crystal, space group, case, method, result
NaSiAsO5, C2/c, -, r2SCAN meta-GGA, calculated density 4.18 g/cm3; formation energy with respect to competing phases 53 meV atom⁻¹; E_coh per atom 4.95 eV atom⁻¹
IrGaGe, P4/nmm, spin polarisation off, r2SCAN meta-GGA, enthalpy of formation -0.23 eV atom⁻¹